Calculated properties

HSEsol run on tetragonal BCaPb2Ru2 in P4/mmm, No. 123, fixed CaRu2BGe2 cell finished: DOS within ~0.2 eV of EF = 0.265 states/eV per atom
PBEsol run on CsCuF4 in P4/mmm finished: DOS within ~0.2 eV of EF = 0.247 states/eV per atom
SCAN+rVV10 run on tetragonal Ag2AsPd5 in I4/mmm, No. 139 finished: DOS within ~0.2 eV of EF = 0.484 states/eV per atom
r2SCAN run on orthorhombic Hg3Pt3Sc2Zr in Amm2, No. 38 finished: DOS within ~0.2 eV of EF = 0.718 states/eV per atom
AM05 run on tetragonal AgCu3Ga3 in I4mm, No. 107, fixed AgCu3Al3 cell (remark: doubtful) finished: DOS within ~0.2 eV of EF = 0.277 states/eV per atom
PBEsol run on rhombohedral GaSr2Zn in R3m, No. 160 finished: DOS within ~0.2 eV of EF = 0.958 states/eV per atom, average vF = 3.180 10⁵ m/s
PBEsol run on tetragonal Co6SbSi in P4/mmm, No. 123, -2.25% strain along the [001] axis, no transverse cell relaxation finished: DOS within ~0.2 eV of EF = 1.386 states/eV per atom, spin polarization P close to the Fermi level = -29.21 %, largest single-site spin moment (m_max) = 0.609 μ_B, MAE per atom (> 0 for easy axis) = 0.020 meV per atom, magnetocrystalline anisotropy energy density (positive for an easy axis) = 0.302 MJ/m³, mL (most magnetic element) = 0.012 μ_B
BEEF-vdW run on SnHfSSe3 in Pm, on the lattice of SnTiSSe3 finished: DOS within ~0.2 eV of EF = 0.176 states/eV per atom
PBEsol run on tetragonal Co8Ir in I4/mmm, No. 139, at 8 GPa finished: DOS within ~0.2 eV of EF = 1.324 states/eV per atom, spin polarization P close to the Fermi level = -38.38 %, largest single-site spin moment (m_max) = 1.558 μ_B
OFR2 run on trigonal AgO6OsTa in P312, No. 149, under biaxial strain of +2% in the (0001) plane finished: DOS within ~0.2 eV of EF = 0.355 states/eV per atom, spin polarization P close to the Fermi level = 60.07 %, largest single-site spin moment (m_max) = 1.355 μ_B
r2SCAN run on Heusler MnNi2Sb finished: DOS within ~0.2 eV of EF = 0.491 states/eV per atom, average vF = 4.840 10⁵ m/s, spin polarization P close to the Fermi level = -14.59 %, polycrystalline shear modulus in the Voigt-Reuss-Hill approximation = 30.35 GPa, VRH Young's modulus = 85.24 GPa, elastic stiffness c11 = 155.5 GPa
PBEsol run on orthorhombic ordered Cd0.4Hg0.6S0.4Te0.6 in Imm2, No. 44 finished: DOS within ~0.2 eV of EF = 0.399 states/eV per atom
optPBE-vdW run on rhombohedral CoFeMnNi in R3m, No. 160, under biaxial strain of +1.5% in the (0001) plane finished: DOS within ~0.2 eV of EF = 1.420 states/eV per atom, average vF = 2.456 10⁵ m/s, spin polarization P close to the Fermi level = -9.05 %, largest single-site spin moment (m_max) = 2.164 μ_B
PBEsol run on monoclinic Pd2PtSn4 in C2/m, No. 12 finished: DOS within ~0.2 eV of EF = 0.368 states/eV per atom
PBEsol run on monoclinic Ag3Pd2Sn in C2, No. 5, at 10 GPa finished: DOS within ~0.2 eV of EF = 0.327 states/eV per atom
PBEsol run on trigonal In3Ni2 in P-3m1, No. 164, uniaxial strain ∥ [0001]: +1.2% finished: DOS within ~0.2 eV of EF = 0.329 states/eV per atom, stress along the uniaxial loading direction (positive for tension) = 2.118 GPa
TPSS run on tetragonal ordered PtSe0.5S0.5 in P4/mmm, No. 123 finished: DOS within ~0.2 eV of EF = 0.505 states/eV per atom, average vF = 10.53 10⁵ m/s
r2SCAN run on trigonal Cl6CuNiRb2 in P-3m1, No. 164, under biaxial strain of +2% in the (0001) plane (remark: doubtful: the average over energy may be far from the value at the Fermi level itself, and can even change the other way) finished: DOS within ~0.2 eV of EF = 0.492 states/eV per atom
AM05 run on CeAu2In in Fm-3m finished: DOS within ~0.2 eV of EF = 1.586 states/eV per atom, spin polarization P close to the Fermi level = 50.49 %, largest single-site spin moment (m_max) = 0.490 μ_B
PBEsol run on monoclinic Fe3Mo2Ni4 in C2/m, No. 12 finished: DOS within ~0.2 eV of EF = 1.020 states/eV per atom, spin polarization P close to the Fermi level = -30.94 %, largest single-site spin moment (m_max) = 1.916 μ_B
mBEEF run on cubic Si4V in Im-3m, No. 229 finished: DOS within ~0.2 eV of EF = 0.465 states/eV per atom
r2SCAN run on monoclinic Co3Ge2Ni3Si2 in Cm, No. 8 finished: DOS within ~0.2 eV of EF = 0.734 states/eV per atom
r2SCAN run on monoclinic ordered Ta0.25Nb0.75As0.25P0.75 in Cm, No. 8, at 10 GPa finished: DOS within ~0.2 eV of EF = 0.117 states/eV per atom
vdW-DF-C09 run on tetragonal Al2HgNi3 in P4/mmm, No. 123, fixed Ni3ZnAl2 cell finished: DOS within ~0.2 eV of EF = 0.426 states/eV per atom